perovskite BaZrO3:Na,F (1 Na_Ba + 1 F_O per 8 f.u.), lowest-total-energy arrangement found, relaxed lattice and positions, Amm2, c ≥ b ≥ a in pseudocubic axes
functional: PBEsol on r²SCAN+rVV10 geometries
remark: not checked against measurements
mean Born effective charge Z*_aa of F: -1.26 e
site-averaged b-axis Born effective charge of fluorine: -1.26 e
mean Z*_cc(F): -2.57 e